Computed values

Au₂In₃ intermetallic (P6₃/mmc)
functional: r2SCAN+D3(BJ)
remark: doubtful: it includes the strain energy of another functional's geometry
formation energy per atom: -0.3 eV/atom

TaNb3C2N2 (P-6m2)
functional: HSE06
remark: doubtful: it includes the strain energy of another functional's geometry
formation energy per atom: -0.9 eV/atom

scandium gallium aluminum arsenide (Sc₂GaAlAs₄) (Amm2)
functional: LDA
remark: doubtful: it includes the strain energy of another functional's geometry
formation energy per atom: -0.5 eV/atom

InGa5TeSe5 (Cm), sheet, 1 layer
functional: r2SCAN+D3(BJ)
formation energy per atom: -0.6 eV/atom

silver indium gallium telluride (AgInGa₄Te₈) (C2)
functional: r²SCAN
formation energy per atom: -0.4 eV/atom

ScAgTe2 (P-3m1)
functional: HSE06
formation energy per atom: -1.0 eV/atom

Mg₈Rh₂Au intermetallic (C2/m)
functional: LDA
remark: doubtful: it includes the strain energy of another functional's geometry
formation energy per atom: -0.4 eV/atom

InGaAl8As8Sb2 (Pm)
functional: LAK
formation energy per atom: -0.5 eV/atom

Ni₃Se₄O₁₀Cl₂ (C2/m)
functional: PBEsol
remark: not the ground state
formation energy per atom: -0.8 eV/atom

nickel zinc germanide (Ni₆Zn₂Ge) (P6̄2m)
functional: PBEsol
formation energy per atom: -0.2 eV/atom

Ca2RhIn3 (P63/mmc)
functional: PBEsol
formation energy per atom: -0.5 eV/atom

CoPd₂Pt₂Ni₄ intermetallic (Imm2)
functional: HSE06
remark: doubtful: it includes the strain energy of another functional's geometry
formation energy per atom: -0.3 eV/atom

V4PdAu3Ni16 (P-43m)
functional: PET-OMat-S (machine-learned potential)
formation energy per atom: -0.1 eV/atom

Ti₂Co₂Al intermetallic (P4/mbm)
functional: PBEsol
formation energy per atom: -0.4 eV/atom

Hg₂Zn₃Se₂STe₂ (Cm)
functional: PET-OMat-S (machine-learned potential)
formation energy per atom: -0.4 eV/atom

GeBiTe₃ (P2₁/m)
functional: HSE06
remark: doubtful: it includes the strain energy of another functional's geometry
formation energy per atom: -0.1 eV/atom

Sb₂SeS₃ (Cm)
functional: r2SCAN+D4
remark: doubtful: it includes the strain energy of another functional's geometry
formation energy per atom: -0.3 eV/atom

PuBr3 (Cmcm)
functional: r2SCAN+D3(BJ)
formation energy per atom: -2.2 eV/atom
observed: formation enthalpy = -787 kJ/mol (PuBr3 type)

Ti6PdSb (Pm-3)
functional: r2SCAN+SOC
remark: doubtful: it includes the strain energy of another functional's geometry
formation energy per atom: -0.4 eV/atom

Co₂Ni₈Zn intermetallic (C2/m)
functional: PBEsol
formation energy per atom: 0.0 eV/atom

Mg3CdHgSeTe4 (P1)
functional: PBEsol
formation energy per atom: -0.7 eV/atom

aluminum yttrium oxide (AlYO₃) (C2/m)
functional: MS1
remark: doubtful: it includes the strain energy of another functional's geometry
formation energy per atom: -3.4 eV/atom
observed: AlYO3 (perovskite, Pnma): formation enthalpy = -1813.4 kJ/mol (298 K)

HfPdNiAl intermetallic (P3̄m1)
functional: HSE06
remark: doubtful: it includes the strain energy of another functional's geometry
formation energy per atom: -0.8 eV/atom

LaYNiCu intermetallic (Amm2)
functional: PET-OMat-S (machine-learned potential)
formation energy per atom: -0.3 eV/atom